Formula	Symmetry	Case	Method	Remark	Result
RuO4 adsorbed on amorphous InGaZnO4 with 6.9 OH per nm²	-	coverage 0.86 per nm², intact	HSE06-D3//r2SCAN+rVV10	not checked against measurements; one small patch, and a learned potential made the glass; the surface is metastable, as it has a lower form	adsorption energy (negative if bound) -0.83 eV
InF₃(01-12) surface	-	reaction InH* + F* + H2(g) → InH2* + HF(g) at a top In atom (originally bonded to 6 F), surface unit cell of 1.17 nm²	ωB97M-V//r2SCAN+rVV10	not checked against measurements; a state may be metastable	reaction energy of the ligand's uptake 0.82 eV
gas-phase reaction GaH2Me → GaH2 + Me	-	-	ωB97M(2)//PBE0-D3(BJ)	not checked against measurements	bond dissociation enthalpy at 298 K 322.0 kJ/mol
gas-phase bond fission of MoCl(NH₂) yielding Mo(NH₂) + Cl	-	-	ωB97M-V//ωB97X-D3(BJ)	not checked against measurements; a structure keeps a stray imaginary mode	bond dissociation energy at 0 K 4.45 eV
H-covered Si(001)-2×1 with unrebonded SB steps	-	reaction SiH3(g) + H* → SiH4(g) (abstraction by a radical) at a surface Si atom at a step's edge, 4.73 nm² cell	r2SCAN+rVV10	not checked against measurements; the surface has already gained unpaired spins	adsorption energy before reaction (negative if bound) -0.43 eV
the Si vacancy on Rh/Si-terminated B20 RhSi(100)	-	ideal cut, lowest-energy termination	RPBE + transition-state theory with r2SCAN vibrations	the same calculation in r2SCAN missed its lab check on pure metals' adatoms	log10 of the defect's own diffusion coefficient in cm²/s at 300 °C (along the slower of two perpendicular surface axes) -14.2; log10 of the surface mass-transport diffusivity δD in cm³/s at 100 °C (along the slower of two perpendicular surface axes, stoichiometric crystal) -37.6; log10 of the surface mass-transport diffusivity δD in cm³/s at 300 °C (along the slower of two perpendicular surface axes, stoichiometric crystal) -28.0; log10 of the surface mass-transport diffusivity δD in cm³/s at 400 °C (along the slower of two perpendicular surface axes, stoichiometric crystal) -25.3
N_O in amorphous In-Ga-Zn-O (In:Ga:Zn = 10:1:1)	-	O site originally coordinated by Ga (1.87 Å) and two In (2.19, 2.31 Å), E_F at the CBM, referenced to ½N₂ and ½O₂	r²SCAN	a learned potential made the glass; not checked against measurements, and a related check on crystals missed; a single hole may be bound too weakly; one site in one model	formation energy (charge 0) 4.40 eV
the aqueous half-reaction [SnF3(H2O)3]⁺ + 2 e⁻ ⇌ [SnF3]⁻ + 3 H2O	-	-	r2SCAN-D4/SMD//B3LYP-D4 with no outer waters and a literature proton hydration energy	the same calculation in ωB97M-V/SMD missed its lab check; the method's mean absolute error on like measurements is 0.26 V	standard reduction potential vs SHE 0.38 V
gaseous ZnMe(vinyl)	-	name: methyl(vinyl)zinc	CCSD(T)//ωB97X-D3(BJ)	not checked against measurements	vertical ionization energy 9.55 eV; adiabatic ionization energy 9.07 eV
α-quartz GeO₂	-	Va_O defect, most favourable atomic arrangement for each defect charge	DD-r2SCAN	not checked against measurements	lowest principal value of the elastic dipole (positive if it expands the crystal) (charge +2, Fermi level at the valence band top) -12.6 eV; middle principal value of the elastic dipole (positive if it expands the crystal) (charge +2, Fermi level at the valence band top) -0.6 eV; highest principal value of the elastic dipole (positive if it expands the crystal) (charge +2, Fermi level at the valence band top) 3.1 eV
clean surface of amorphous Al₂O₃	-	reaction Al* + CH3OH(g) → Al(OCH3)* + H* (on O) at a top Al atom (originally bonded to 3 O), surface unit cell of 1.11 nm²	RPBE//r2SCAN+rVV10	not checked against measurements; one patch of a glass that a learned potential made	reaction energy of the ligand's uptake -1.43 eV
C	Fd-3m	Mo on C's site, net spin 2 μB at charge 0 and 1 μB at charge -1	HISS	such values missed their lab check	emission width at 0 K (electron capture at charge 0) 0.11 eV; emission width at 0 K (hole capture at charge -1) 0.11 eV
a-InGaZnO (In:Ga:Zn = 1:3:6)	-	O atom (of those within 4 Å) whose 1s level changes most at interstitial H (charge -1)	HSE06 ΔSCF on r2SCAN geometries	not checked against measurements; a learned potential made the glass; some sites include a lasting rearrangement of the glass; most sites probably have a lower form	scatter (1σ) of the core-level O 1s binding-energy shift (over 16 sites) 0.54 eV
wurtzite AlN with Sr on 12.5% of the cation sites and Ti on 12.5% of the cation sites	-	stress-free, one quasi-random Al36Sr6Ti6N48 cell	LDA	-	longitudinal sound speed along c at open circuit 8.80 km/s
hydroxylated (-111) face of monoclinic-phase HfO₂ bearing 2.3 terminal and 2.3 bridging OH groups per square nanometer	-	C atom (bonded to 2 H and 2 C) of intact adsorbed EtCOOH, coverage = 0.76/nm2	HSE06 ΔSCF on r2SCAN+rVV10 geometries	not checked against measurements; at best metastable, as a reacted form is lower	core-level C 1s binding-energy shift (relative to C bonded to 2 H and 2 C in gaseous EtCOOH) -0.61 eV
gas-phase ion-pair formation e⁻ + Mn(MeCp) → Mn⁺ + MeCp⁻ + e⁻	-	-	PBE0-D3(BJ)//ωB97X-D3(BJ)	not checked against measurements	thermochemical threshold energy at 0 K 8.05 eV
MoCl₅ on C₂H₅/Mo(110) at a precoverage of 3.6 C₂H₅/nm²	-	1.12 nm² surface supercell	optB88-vdW//rev-vdW-DF2	the same calculation in rev-vdW-DF2 missed its lab check on clean surfaces; the layer rearranges into a higher form than its reference, and a lower one may exist; it may split as it lands	adsorption energy (negative if bound) -5.87 eV
loss of SH from Sn(SH)₂ to give Sn(SH) in the gas phase	-	-	PBE0-D3(BJ)//ωB97X-D3(BJ)	not checked against measurements	bond dissociation energy at 0 K 3.10 eV
the reaction SiFI2* → SiFI* + I* on Si/Ti-terminated C54-TiSi2(131) (axes a < b < c)	-	-	rev-vdW-DF2	not checked against measurements	reaction energy (each species adsorbed separately) -0.72 eV
clean W(110)	-	reaction [C2H3O2]* + WCl5 → Cl* + [C2H3O2]WCl4* at a full inhibitor layer of acetic acid (bound by AcOH → C2H3O2* + ½ H2; 7.4 per nm²), less one molecule per cell,, 1.48 nm² supercell, gas pressure 10 Pa	transition-state theory on rev-vdW-DF2//r2SCAN+rVV10	not checked against measurements; a structure isn't fully relaxed; an upper limit; each molecule is taken to wait as the bound ion; from a constrained structure, not a true saddle; the adsorbed precursor is ionized, so this holds only at about one per cell; the true top may be higher; with estimated vibrations	Arrhenius activation energy of the reaction from the adsorbed state (400 °C) 2.35 eV; log10 of the rate constant of the reaction from the adsorbed state in s⁻¹ (400 °C) -5.0
amorphous Si₃N₄ with surface densities of 4.3 NH₂ and 4.3 NH per nm²	-	(benzene)(1,3-cyclohexadiene)ruthenium adsorbed on a full inhibitor layer of acetic acid (bound by AcOH + NH2* → C2H3O2* + NH3; 4.3 per nm²), less one molecule per cell,, 1.16 nm² supercell, gas pressure 10 Pa	transition-state theory on rev-vdW-DF2//r2SCAN+rVV10	not checked against measurements; one patch of a glass that a learned potential made; the slab has a lower form; with estimated vibrations	log10 of the equilibrium fractional coverage by the intact molecule, ignoring reactions (250 °C) -7.9
Al3Zr	I4/mmm	off-center C on Al's site, the 4e Al site, D023 structure	r2SCAN + defect scattering theory	not checked against measurements	residual resistivity in the dilute limit (averaged over directions) 19.5 μΩ cm per at.%; residual resistivity in the dilute limit (along a) 14.3 μΩ cm per at.%; residual resistivity in the dilute limit (along c) 29.7 μΩ cm per at.%
gas-phase reaction Hf(NEtMe)4 + H2O → Hf(NEtMe)3(OH) + HNEtMe	-	-	transition-state theory on ωB97M-V//PBE0-D3(BJ)	not checked against measurements; the reactants first form a complex; the barrier from the reactants' complex may be much higher	log10 of the rate per molecule in s⁻¹ under 100 Pa of the co-reactant (200 °C) 3.7; log10 of the rate per molecule in s⁻¹ under 100 Pa of the co-reactant (300 °C) 3.4; log10 of the rate per molecule in s⁻¹ under 100 Pa of the co-reactant (400 °C) 3.2
reaction Ru(CH2CHCH2)2(cod)* + O* → Ru(CH2CHCH2)(CH2CCH2)(cod)* + OH* on Ru(0001)	-	cod: 1,5-cyclooctadiene	r2SCAN+rVV10//rev-vdW-DF2	the same calculation in rev-vdW-DF2 missed its lab check	activation barrier from the separately adsorbed reactants 1.46 eV
a-InGaO (In:Ga = 1:1)	-	Ga atom (bonded to 4 O at 1.85 to 1.94 Å), pristine, quenched model 1	LAK on r2SCAN geometries	such values missed their lab check; a learned potential made the glass; the sign means little, as η is near 1	quadrupole coupling C_Q of ⁷¹Ga 11.4 MHz
CH₃C(C)C(CH₂)CH₂(a) → CH₂CCH₂(a) + CH₃CC(a) at the Al-terminated RuAl(100) surface	-	-	rev-vdW-DF2	this method missed its lab check	activation barrier from the adsorbed reactant 1.67 eV
Ru(OH)⁺ + F + 2e⁻ channel in electron ionization of gaseous RuF(OH)	-	-	B2GP-PLYP-D3(BJ)//ωB97X-D3(BJ)	not checked against measurements	thermochemical threshold energy at 0 K 12.74 eV
H₂O on Si₀.₅Ge₀.₅(100) with Si–OH and Ge–H on every dimer, arranged on alternate sides of the row	-	coverage 0.82 × 10¹⁴ cm⁻², molecular state	rev-vdW-DF2//r2SCAN+rVV10	not checked against measurements; one random arrangement of the alloy	adsorption energy (negative if bound) -0.64 eV
a-InGaZnO (In:Ga:Zn = 4:1:1)	-	O atom (bonded to 2 In and 2 Ga; 3.07 Å from the defect) at interstitial H (charge +1; as a hydroxyl; nearest metals In at 2.5 Å, In at 2.6 Å, In at 2.8 Å, Ga at 3.1 Å and In at 3.1 Å)	r²SCAN	such values missed their lab check; a learned potential made the glass	quadrupole coupling C_Q of ¹⁷O 3.74 MHz; field-gradient asymmetry η 0.62
Ru(acac)2(CO)2 adsorbed on Ru/Si-terminated CsCl-type RuSi(110)	-	acac: acetylacetonate	detailed balance with unit sticking on optB88-vdW//rev-vdW-DF2	the same calculation in rev-vdW-DF2 missed its lab check on binding energies	log10 of the desorption rate constant in s⁻¹ (200 °C) 9.8; log10 of the desorption rate constant in s⁻¹ (300 °C) 11.7; log10 of the desorption rate constant in s⁻¹ (400 °C) 13.0
a-InGaZnO (In:Ga:Zn = 1:4:1)	-	O atom (bonded to 2 In and 1 Ga; 3.02 Å from the defect) at interstitial H (charge +1; as a hydroxyl; nearest metals Ga at 2.5 Å, In at 2.7 Å, Ga at 2.8 Å, In at 3.1 Å and Ga at 3.2 Å)	HSE06 on r2SCAN geometries	such values missed their lab check; a learned potential made the glass	quadrupole coupling C_Q of ¹⁷O 4.68 MHz
(10-11)-oriented Al₅W surface	P6₃22	outer planes as cut: Al/W/Al/Al at depths of 0.0/0.3/0.6/1.0 Å	RPBE//rev-vdW-DF2	not checked against measurements	surface energy (at mid-range chemical potentials) 1.9 J/m2